{"formula": "Si (silicon)", "case": "Se–F complex (Se_Si–F_i), in its lowest form at each charge", "xc": "HSE06 hybrid DFT", "remark": "it may have changed its form; a charge isn't stable at this strain", "(+1/0) transition level above the valence band maximum under -2% biaxial (001) in-plane strain, for the lowest-energy orientation [eV]": 0.923, "(+1/0) transition level above the valence band maximum under +2% biaxial (001) in-plane strain, for the lowest-energy orientation [eV]": 0.875, "CTL (+1/0) from the valence band edge at +1% strain, [110] uniaxial loading, most favourable orientation [eV]": 1.052}